DFT results

r2SCAN+U run on triclinic MgV2O2F6 (P1) finished: vibrational contribution to the free energy at 50 K = 64 meV per atom, vibrational contribution to the free energy at 100 K = 62 meV per atom, vibrational contribution to the free energy at 200 K = 52 meV per atom, vibrational contribution to the free energy at 298 K = 35 meV per atom, vibrational contribution to the free energy at 600 K = -55 meV per atom, vibrational contribution to the free energy at 1000 K = -230 meV per atom
DFT (r2SCAN) run on orthorhombic K2AlF5·H2O (Cmcm) finished: vibrational contribution to the free energy at 50 K = 101 meV per atom, vibrational contribution to the free energy at 100 K = 98 meV per atom, vibrational contribution to the free energy at 200 K = 86 meV per atom, vibrational contribution to the free energy at 298 K = 66 meV per atom, vibrational contribution to the free energy at 600 K = -30 meV per atom, vibrational contribution to the free energy at 1000 K = -208 meV per atom
DFT (r2SCAN) run on tetragonal TbCo2B2 (I4/mmm) finished: vibrational contribution to the free energy at 50 K = 64 meV per atom, vibrational contribution to the free energy at 100 K = 62 meV per atom, vibrational contribution to the free energy at 200 K = 52 meV per atom, vibrational contribution to the free energy at 298 K = 35 meV per atom, vibrational contribution to the free energy at 600 K = -54 meV per atom, vibrational contribution to the free energy at 1000 K = -229 meV per atom
DFT (r2SCAN) run on cubic cadmium pyrotantalate (Cd2Ta2O7) (Fd-3m) finished: vibrational contribution to the free energy at 50 K = 58 meV per atom, vibrational contribution to the free energy at 100 K = 55 meV per atom, vibrational contribution to the free energy at 200 K = 42 meV per atom, vibrational contribution to the free energy at 298 K = 20 meV per atom, vibrational contribution to the free energy at 600 K = -84 meV per atom, vibrational contribution to the free energy at 1000 K = -278 meV per atom
DFT (r2SCAN) run on rhombohedral BaCa2V2O8 (R-3) finished: vibrational contribution to the free energy at 50 K = 67 meV per atom, vibrational contribution to the free energy at 100 K = 65 meV per atom, vibrational contribution to the free energy at 200 K = 55 meV per atom, vibrational contribution to the free energy at 298 K = 36 meV per atom, vibrational contribution to the free energy at 600 K = -55 meV per atom, vibrational contribution to the free energy at 1000 K = -232 meV per atom
DFT (r2SCAN) run on monoclinic manganese thiogallate (MnGa2S4) (C2/c) finished: vibrational contribution to the free energy at 50 K = 40 meV per atom, vibrational contribution to the free energy at 100 K = 36 meV per atom, vibrational contribution to the free energy at 200 K = 21 meV per atom, vibrational contribution to the free energy at 298 K = -5 meV per atom, vibrational contribution to the free energy at 600 K = -125 meV per atom, vibrational contribution to the free energy at 1000 K = -343 meV per atom
DFT (r2SCAN) run on hexagonal Ca6FeN5 (P63/mcm) finished: vibrational contribution to the free energy at 50 K = 53 meV per atom, vibrational contribution to the free energy at 100 K = 52 meV per atom, vibrational contribution to the free energy at 200 K = 41 meV per atom, vibrational contribution to the free energy at 298 K = 22 meV per atom, vibrational contribution to the free energy at 600 K = -76 meV per atom, vibrational contribution to the free energy at 1000 K = -263 meV per atom
DFT (r2SCAN) run on orthorhombic gallium fluoride (GaF3) (Cmcm) finished: vibrational contribution to the free energy at 50 K = 58 meV per atom, vibrational contribution to the free energy at 100 K = 56 meV per atom, vibrational contribution to the free energy at 200 K = 47 meV per atom, vibrational contribution to the free energy at 298 K = 28 meV per atom, vibrational contribution to the free energy at 600 K = -65 meV per atom, vibrational contribution to the free energy at 1000 K = -245 meV per atom